[PBEsol] monoclinic Rb5Cl4I(1 1 0) surface (C2/m), film thickness 13.4 Å: electron affinity = 1.5 eV
[HSE06] monoclinic Pb2SeO4F2(1 1 0) surface (C2/c), film thickness 8.7 Å: electron affinity = 1.8 eV
[HSE06] AgSbGa2S5, free-standing 2D crystal (remark: doubtful): electron affinity = 4.1 eV
[HSEsol] orthorhombic RuLiO3(0 0 1) surface (Pnma), film thickness 10.0 Å (remark: doubtful): electron affinity = 5.9 eV
[r2SCAN] tetragonal Bi2SnZn(1 1 0) surface (I-42d), film thickness 4.6 Å: electron affinity = 4.1 eV
[PBEsol] rhombohedral EuCsS2(11-20) surface (R-3m), film thickness 8.3 Å: electron affinity = 3.9 eV
[r2SCAN] trigonal TlGeSbBr6(11-20) surface (P312), film thickness 7.1 Å: electron affinity = 3.6 eV
[vdW-DF-cx] rhombohedral Al4GaAsSb4(11-20) surface (R3m), film thickness 6.4 Å: electron affinity = 4.9 eV
[HSE06] FrSeO2F (P21/m), (010) surface, 13.2 Å film: electron affinity = 2.2 eV
[PBEsol] CdHg2ZnS4 (I-42m), (100) surface, 11.5 Å film: electron affinity = 5.4 eV
[HISS] TiMo2S5Se (Cm), sheet, 1 layer (remark: doubtful: this k-mesh is coarse for a metal): electron affinity = 5.8 eV
[r2SCAN] cubic VCsCl6(1 1 0) surface (F-43m), film thickness 7.1 Å: electron affinity = 6.2 eV
[HSE06] La3CuO6, (110) film, about 10 Å thick (on the ordered crystal's own axes): electron affinity = 3.9 eV
[SOGGA] tetragonal CdKRbO2(1 1 0) surface (I4mm), film thickness 11.3 Å: electron affinity = 2.2 eV
[HSE06] KLi2Sb, (010) film, about 14 Å thick (on the ordered crystal's own axes), with In for the outermost Li: electron affinity = 3.2 eV
[HSE12+SOC] Tl3Na2Br5, film with its surfaces parallel to the (100) planes, roughly 13 angstroms thick, using the ordered phase's crystallographic axes: electron affinity = 2.9 eV
[PBEsol] CdClI, free-standing 2D crystal: electron affinity = 3.5 eV
[HISS] orthorhombic GaInNSb(1 0 0) surface (Pmn21), film thickness 11.5 Å (remark: doubtful: this k-mesh is coarse for a metal): electron affinity = 4.1 eV
[HISS] chalcopyrite CdSiSb2(1 1 0) surface, film thickness 9.0 Å: electron affinity = 4.3 eV
[HSE12] monoclinic AuSrSbTe3(0 1 0) surface (P21/m), film thickness 11.0 Å: electron affinity = 3.6 eV
[LDA] monoclinic Ge3Si(0 0 1) surface (P21/m), 13.0 Å thick hydrogen-passivated film: electron affinity = 3.9 eV
[LDA+SOC] lanthanum dititanate, film with its surfaces parallel to the (110) planes, ≈12-Å-thick layer with the outermost O substituted by S, indices in the ordered crystal's lattice basis: electron affinity = 3.5 eV
[r2SCAN+D3(BJ)-ATM] scandium iodide, yttrium atom occupying a scandium lattice site (Y_Sc) in a sheet, sublattice concentration 1/8: electron affinity = 4.1 eV
[HSE06@PBE] MgZnSSe (R3m), (11-20) surface, 4.0 Å film: electron affinity = 3.0 eV
[HSEsol] orthorhombic InSc2Y3N6(0 1 0) surface (Cmmm), film thickness 7.1 Å: electron affinity = 1.8 eV
[r2SCAN+rVV10] monoclinic Ga2In4Te3Se3 (Cm), free-standing 2D crystal, 1L (remark: doubtful): electron affinity = 4.0 eV
[MS1] Sn2Se3 (Pnma), (001) surface, 21.4 Å film: electron affinity = 4.6 eV
[r2SCAN+D3(BJ)-ATM] monoclinic Cd2SrK2O4(0 1 0) surface (C2/m), film thickness 7.4 Å: electron affinity = 2.1 eV
[TASK] monoclinic InCdCsP2(1 0 0) surface (C2/m), film thickness 13.7 Å: electron affinity = 1.8 eV
[HSE06] trigonal GaRbPH(11-20) surface (P3m1), film thickness 7.9 Å: electron affinity = 1.5 eV
[WC] monoclinic KO3I(1 0 0) surface (P21/m), film thickness 8.3 Å: electron affinity = 2.8 eV
[HSE06] monoclinic Nb2Te3(0 1 0) surface (C2/m), film thickness 3.6 Å: electron affinity = 4.4 eV